DFT results

DD-RSH-CAM predicts that the Ag_{i} defect in ZrO2 (Pca21, #29) (remark: a further charge may be stable; a lower state may be missing; the carriers may be the host's own; this method missed its lab check) has a highest stable charge state of 3 e and a lower limit of the stable charge states of -1 e.
DFT-HSE06 predicts that interstitial F in γ-InSe (R3m) (remark: a lower state may be missing; this method missed its lab check) has a highest stable charge state of 0.00 e and a lower limit of the stable charge states of -1 e.
r2SCAN with HSE06 band edges predicts that the Cl_{i} defect in cubic BP (remark: a lower state may be missing) has a highest stable charge state of 1 e and a lower limit of the stable charge states of 0.00 e.
DFT-HSE06 gives the As_{Se} defect in ordered GeSe0.75S0.25 (P-1, #2) (an ordered alloy, on the 2i site with 3 Ge neighbours at a mean 2.57 Å) (remark: not checked against measurements) a highest stable charge state of 0.00 e and a lower limit of the stable charge states of -1 e.
r2SCAN with HSE06 band edges predicts that the Ni_{i} defect in YAl3N4 (Cm, #8) (an ordered alloy) (remark: a lower state may be missing; a further charge may be stable; the carriers may be the host's own; a charge may not be stable) has a highest stable charge state of 3 e.
r2SCAN+rVV10 with HSE06 band edges predicts that the P_{Se} defect in monoclinic As2Se3 (on the 4e site with 2 As neighbours at a mean 2.41 Å) (remark: this method missed its lab check) has a highest stable charge state of 1 e and a lower limit of the stable charge states of -1 e.
DFT-HSE06 gives the As_{Pb} defect in tetragonal PbTiO3 (remark: a further charge may be stable; this method missed its lab check) a highest stable charge state of 1 e and a lower limit of the stable charge states of 0.00 e.
DD-RSH-CAM gives the Sn_{Mo} defect in 2H-MoSe2 (P63/mmc, #194) (remark: a charge may not be stable) a highest stable charge state of 1 e.
DFT-HSE06 predicts that an adatom of Sb on free-standing monolayer phosphorene has a most positive stable charge state of 1 e and a lower limit of the stable charge-state range of -1 e.
r2SCAN with HSE06 band edges gives the Pt_{Ti} defect in rutile TiO2 a highest stable charge state of 2 e and a lower limit of the stable charge states of -2 e.
r2SCAN with HSE06 band edges gives the Cl_{O} defect in WO3 (P21/c, #14) (on the 4e site with 2 W neighbours at a mean 1.97 Å) (remark: a further charge may be stable; this method missed its lab check) a highest stable charge state of 1 e and a lower limit of the stable charge states of 0.00 e.
r2SCAN with HSE06 band edges gives the W_{Ti} defect in tetragonal BaTiO3 (remark: the perfect host is probably unstable at 0 K; a further charge may be stable) a highest stable charge state of 2 e and a lower limit of the stable charge states of 0.00 e.
DD-RSH-CAM gives the Cd_{Al} defect in wurtzite AlN (P63mc, #186) (remark: this method missed its lab check) a highest stable charge state of 1 e and a lower limit of the stable charge states of -1 e.
r2SCAN+rVV10 with HSE06 band edges gives the Rh_{Sn} defect in α-SnO (remark: a charge may not be stable; this method missed its lab check) a highest stable charge state of 0.00 e and a lower limit of the stable charge states of -1 e.
r2SCAN+rVV10 with HSE06 band edges gives the Li_{i} defect in zinc blende InP (remark: a lower state may be missing) a highest stable charge state of 1 e and a lower limit of the stable charge states of 0.00 e.
DD-RSH-CAM predicts that the B_{i} defect in ferroelectric LiTaO3 (R3c, #161) (remark: a lower state may be missing; a further charge may be stable; this method missed its lab check) has a highest stable charge state of 3 e and a lower limit of the stable charge states of -1 e.
r2SCAN+rVV10 with HSE06 band edges predicts that the Ni_{i} defect in ordered In0.75Al0.25As (P-43m, #215) (an ordered alloy) (remark: a lower state may be missing) has a highest stable charge state of 1 e and a lower limit of the stable charge states of 0.00 e.
r2SCAN with HSE06 band edges gives the C_{O} defect in zincite (ZnO) (remark: a further charge may be stable) a highest stable charge state of 4 e and a lower limit of the stable charge states of -1 e.
r2SCAN+rVV10 with HSE06 band edges predicts that the Sr_{In} defect in zinc blende InAs (F-43m, #216) (remark: this method missed its lab check) has a highest stable charge state of 0.00 e and a lower limit of the stable charge states of -1 e.
DFT-HSE06 predicts that B on Se's site in GeAsSe (Pnna) (remark: a further charge may be stable) has a highest stable charge state of 1 e.
DFT-HSE06 gives the Cl_{O} defect in cubic Y2O3 (remark: a lower state may be missing; a further charge may be stable; this method missed its lab check) a highest stable charge state of 1 e.
DD-RSH-CAM predicts that the Cl_{N} defect in orthorhombic Ta3N5 (on the 8f site with 3 Ta neighbours at a mean 2.01 Å) (remark: a further charge may be stable) has a highest stable charge state of 2 e and a lower limit of the stable charge states of 0.00 e.
DD-RSH-CAM predicts that the Gd_{Ga} defect in alpha-Ga2O3 (R-3c, #167) (remark: the carriers may be the host's own; a charge may not be stable) has a highest stable charge state of 2 e.
r2SCAN+rVV10 with HSE06 band edges predicts that the F_{i} defect in rhombohedral GeTe (remark: a lower state may be missing; a charge may not be stable; a further charge may be stable; this method missed its lab check) has a highest stable charge state of 1 e and a lower limit of the stable charge states of -1 e.
r2SCAN with HSE06 band edges gives the Cd_{Al} defect in ordered Ga0.125Al0.875N (Cm, #8) (an ordered alloy, on the 2a site with 4 N neighbours at a mean 1.90 Å) (remark: a further charge may be stable; this method missed its lab check) a highest stable charge state of 0.00 e and a lower limit of the stable charge states of -1 e.
r2SCAN+rVV10 with HSE06 band edges predicts that the C_{S} defect in 2H-MoS2 (remark: a further charge may be stable) has a highest stable charge state of 0.00 e and a lower limit of the stable charge states of -1 e.
r2SCAN with HSE06 band edges predicts that the B_{Al} defect in corundum (Al2O3) has a highest stable charge state of 1 e and a lower limit of the stable charge states of -2 e.
DFT-HSE06 predicts that the P_{Ge} defect in zinc blende Ge0.5Si0.5 (remark: a further charge may be stable; this method missed its lab check) has a highest stable charge state of 1 e and a lower limit of the stable charge states of 0.00 e.
DFT-HSE06 predicts that the Co_{i} defect in bixbyite In2O3 (Ia-3, #206) (remark: a lower state may be missing; a further charge may be stable; this method missed its lab check) has a highest stable charge state of 3 e and a lower limit of the stable charge states of 0.00 e.
DD-RSH-CAM predicts that K substituting for Zn in ZnInGaO4 (indium gallium zinc oxide) (R3m) (remark: a lower state may be missing; the carriers may be the host's own; a charge may not be stable; a further charge may be stable; this method missed its lab check) has a highest stable charge state of 1 e.
DD-RSH-CAM predicts that the As_{i} defect in cubic Dy2O3 (remark: a lower state may be missing; this method missed its lab check) has a highest stable charge state of 5 e and a lower limit of the stable charge states of -3 e.
r2SCAN+rVV10 with HSE06 band edges predicts that the Si_{i} defect in InSb-I (remark: a lower state may be missing; this method missed its lab check) has a highest stable charge state of 2 e and a lower limit of the stable charge states of 0.00 e.